Crystal  Space group  Functional  Result
CaS₃  Aea2, No. 41  GGA-PBEsol  hole eff. mass (directional harmonic avg.) 0.606 m_0
B5PAs3Sb  R3m  GGA-PBEsol  hole eff. mass (directional harmonic avg.) 0.291 m_0; isotropic shear modulus μ (Hill approximation) 120.3 GPa; VRH-averaged elastic modulus E 278.4 GPa; C11 305.4 GPa; C12 54.97 GPa
NaPbSeCl  R3m  WC  hole eff. mass (directional harmonic avg.) 0.826 m_0
ScInSb₂S₆  R3m, No. 160  r2SCAN+rVV10  hole eff. mass (directional harmonic avg.) 0.675 m_0